Calculated properties

| Formula | System | Functional | Remark | Result |
|---|---|---|---|---|
| orthorhombic antipolar ZrO2 (space group No. 61, Pbca) containing strontium on 3.12% of its cation sites and charge-balancing oxygen vacancies on 1.56% of its O sites | Zr31SrO63 SQS supercell, one configuration, matched to the polar phase's (001) plane at +3% biaxial strain, own lowest-energy orientation | r2SCAN | not checked against measurements | calculated band gap (counting any defect levels) 4.16 eV |
| polar orthorhombic (Pca21) ZrO2 with Y on 3.12% of the cation sites, Ga on 3.12% of the cation sites and compensating vacancies on 1.56% of the O sites | stress-free, one quasi-random Zr30YGaO63 cell, lowest unconstrained path found for polarization reversal in 32 formula units | HSE06 on r²SCAN+rVV10 geometries | - | calculated band gap (at the transition state) 5.31 eV |
| La-doped zinc-blende Al0.67Sc0.33N (2.08% of cations replaced) | relaxed lattice parameters and positions (zero stress), one Al31Sc16LaN48 SQS, no configurational averaging | HSE06 on r²SCAN+rVV10 geometries | this method missed its lab check | calculated band gap (counting any defect levels) 3.58 eV |
| polar Pca2₁ phase of HfO2 with 6.25 cat.% La and 3.12 cat.% W | at zero stress, one Hf29La2WO64 SQS realization, spatially uniform switching, roles of polar and spacer layers exchanged | HSE06 on r²SCAN+rVV10 geometries | another path to the same state is lower | calculated band gap (at the transition state) 4.43 eV |
| AlN (wurtzite), Sc content 16.7% of cation sites | (0001)-oriented film at +2% biaxial strain, single Al40Sc8N48 special quasirandom structure | PBEsol | the same calculation in HSE06 missed its lab check | calculated band gap (counting any defect levels) 3.34 eV |
| perovskite SrTiO3 with 2 substitutional Er_Ti and 1 V_O in 4 formula units | configuration: lowest-energy found, stress: none, space group: Pm | DD-PBE0 on r²SCAN+rVV10 geometries | not checked against measurements; 4f levels left out | calculated band gap 4.57 eV |
| van der Waals stack of two oppositely oriented PtSe2 monolayers in the AbC AcB arrangement | strain: -2% biaxial, stacking order: bottom → top, anions: uppercase | HSE06 on r²SCAN+rVV10 geometries | not checked against measurements | calculated band gap 1.38 eV |
| polar orthorhombic (Pca21) ZrO2 with Sc on 6.25% of the cation sites and compensating vacancies on 1.56% of the O sites | clamped to the polar phase's (001) plane at -3% biaxial strain, in its own lowest orientation, one quasi-random Zr30Sc2O63 cell | HSE06 on r²SCAN+rVV10 geometries | not checked against measurements | calculated band gap (counting any defect levels) 4.96 eV |
| AlN (wurtzite), Nd content 25% of cation sites | relaxed lattice parameters and positions (zero stress), one Al36Nd12N48 SQS, no configurational averaging | HSE06 | this method missed its lab check; 4f levels left out | calculated band gap (counting any defect levels) 3.47 eV |
| polar o-phase of HfO2 (Pca2₁) | (011) film, ε_biax = +1%, homogeneous ferroelectric switching with a tetragonal intermediate structure | HSE06 on r²SCAN+rVV10 geometries | the tetragonal structure is no minimum here, so the path may pass by others | calculated band gap (at the transition state) 6.40 eV |
| Pca2_1 HfO2:(La,Ce) with 6.25% La and 3.12% Ce on the cation sublattice and 1.56% charge-compensating V_O on the O sublattice | stress-free, one Hf29La2CeO63 SQS, homogeneous ferroelectric reversal along the tetragonal-mediated path | HSE06 on r²SCAN+rVV10 geometries | the tetragonal structure is distorted | calculated band gap (at the transition state) 4.17 eV |
| polar orthorhombic (Pca21) Hf0.5Zr0.5O2 with Mg on 3.12% of the cation sites and compensating vacancies on 1.56% of the O sites | clamped to the polar phase's (001) plane at +2% biaxial strain, in its own lowest orientation, one quasi-random Zr16Hf15MgO63 cell | PBEsol | not checked against measurements | calculated band gap (counting any defect levels) 3.71 eV |